1. ordered Cd0.5Zn0.5O in R3m: PBE+D4 lowest optical phonon at the zone centre (negative if imaginary) 54.67 cm⁻¹
2. Co8GeN in P-42m: DFT (LDA) (remark: doubtful: it includes the strain energy of another functional's geometry) formation energy 0.28 eV per atom
3. SnPb7S2Se6 in Pm: rev-vdW-DF2 density 7.666 g/cm³, mean distance to the nearest neighbour 2.991 Å, lattice constant a 4.333 Å, lattice constant b 4.304 Å, lattice constant c 24.47 Å, β of the conventional cell 90.01 °
4. CdSiAs2 in I-42d, at the lattice parameters of ZnSiAs2: DFT (LDA) hole mass (harmonic mean over directions) 0.167 m_e
5. TiWS3Se in P3m1: GFN1-xTB (tight binding) (remark: without LO-TO splitting) highest zone-center phonon 436 cm⁻¹
6. 1T-NbTe2 in P-3m1: DFT-PBE density of states at the Fermi level 0.644 states/eV per atom, mean Fermi velocity 4.682 10⁵ m/s
7. ordered Ga0.8Al0.2P in Cm, biaxial ε∥ = +1%, (001) plane: DFT-PBE hole mass (harmonic mean over directions) 0.227 m_e, energy relative to the unstrained cell 1.815 meV/atom, mean in-plane stress, positive in tension 1.485 GPa
8. Sc3BAlN5 in Cm: DFT-PBEsol (remark: doubtful) static dielectric constant 38.1
9. Hf2Ta3WC6 in Cm, biaxial ε∥ = +1%, (001) plane: DFT-PBE longest distance from Hf to its first shell of neighbours 2.340 Å, strain normal to the (001) plane -0.653 %
10. Ge2Sb2Se5 in P-3m1: rev-vdW-DF2 volume 25.1 Å³ per atom
11. monoclinic HfO2 in P21/c, +4.5% biaxial strain in the (001) plane, other dimensions held: PET-OMat-S (machine-learned potential) energy relative to the unstrained cell 65.42 meV/atom, mean in-plane stress, positive in tension 16.29 GPa
12. ordered WVSe1.5Te2.5 in P3m1, ferromagnetic order: LAK density of states within about 0.4 eV of the Fermi level 0.277 states/eV per atom, spin polarisation near the Fermi level 16.32 %, largest spin moment on one atom 1.214 μB
13. ordered Mg0.5Cd0.25Zn0.25O in Cm: DFT-PBE theoretical band gap 1.39 eV
14. ordered In0.5AlGa0.5S3 in R3, +3.6% equibiaxial strain in (11-20), other strain components zero: revPBE hole mass (harmonic mean over directions) 0.647 m_e
15. Gd2AuSn4 in P-4m2, under uniaxial strain of +1.2% in the [100] direction: DFT-PBEsol lattice constant c 8.967 Å, density 9.150 g/cm³, mean distance to the nearest neighbour 2.950 Å, shortest distance from Gd to its first shell of neighbours 2.977 Å, longest distance from Gd to its first shell of neighbours 3.678 Å, mean transverse strain -0.454 %
16. ReFeB8 in C2/m: PET-OMat-S (machine-learned potential) shear modulus (Hill average) 187.7 GPa, Young's modulus (Hill average) 456.7 GPa, Poisson's ratio (Hill average) 0.216, longitudinal speed of sound in a polycrystal 8.662 km/s, transverse speed of sound in a polycrystal 5.210 km/s, elastic Debye temperature 861.8 K
17. AlB2 in P6/mmm: DFT (LDA) density of states within about 0.2 eV of the Fermi level 0.122 states/eV per atom
18. cubic perovskite CsMgF3, biaxial ε∥ = +0.8%, (001) plane: DFT-PBE theoretical smallest direct gap 6.989 eV
19. Mg2Cu3O5 in Imm2: MACE-MPA-0 (machine-learned potential) shear modulus (Hill average) 33.23 GPa, Young's modulus (Hill average) 90.97 GPa, Poisson's ratio (Hill average) 0.369, longitudinal speed of sound in a polycrystal 5.706 km/s, transverse speed of sound in a polycrystal 2.603 km/s, elastic Debye temperature 395.1 K
20. AlNbO4 in P-4m2, at the lattice parameters of ScNbO4: rSCAN theoretical band gap 2.13 eV
21. ZrPt3Se5Te3 in P3m1: rev-vdW-DF2 theoretical band gap 0.00 eV
22. CoO in I-4m2, +2.4% shear strain between [110] and [001]: DFT-PBE largest spin moment on one atom 2.139 μB, energy relative to the unstrained cell 0.947 meV/atom, shear stress 1.146 GPa; vs expt.: unstrained CoO (NaCl type, Fm-3m): ordered moment 3.8 μB (for Co, extrapolated to 0 K)
23. BaCoPtSn2 in P4/nmm: DFT-PBE theoretical gap between filled and empty bands at the mesh's k-points, which can be wider than the band gap (0 if under 0.1 eV) 0.00 eV
24. ScIn2GaO6 in P-6m2: HSEsol theoretical band gap 3.13 eV
25. InGa6Sb7 in R3m, +2% uniaxial strain along [11-20]: DFT-PBE lattice constant a 4.444 Å, lattice constant c 75.76 Å, density 5.260 g/cm³, mean distance to the nearest neighbour 2.703 Å, shortest distance from Ga to its first shell of neighbours 2.689 Å, longest distance from Ga to its first shell of neighbours 2.728 Å
26. MgCuO2 in Pm: TPSS density of states within about 0.4 eV of the Fermi level 0.568 states/eV per atom, spin polarisation near the Fermi level -54.06 %, largest spin moment on one atom 0.607 μB
27. LaLuTa2O8 in C2: DFT-PBE electron effective mass 1.39 electron masses
28. Mo4SSe7 in Pm, -2% uniaxial strain along [100]: GFN1-xTB (tight binding) (remark: doubtful: it relaxed to a cell whose proportions differ from the given one's by over 8%) volume 19.7 Å³ per atom
29. GeGa4Te7 in P-3m1: DFT (r2SCAN) density of states within about 0.4 eV of the Fermi level 0.394 states/eV per atom
30. NaBiZr2O6 in R3, -2% biaxial strain in the (10-10) plane: DFT-PBEsol (remark: without LO-TO splitting) highest zone-center phonon 778 cm⁻¹
31. Sc3YAlN5 in R3m: DFT-PBE volume 11.5 Å³ per atom
32. Cs2ScInBr6 in Fm-3m: hybrid DFT (HSE06) theoretical smallest direct gap 3.394 eV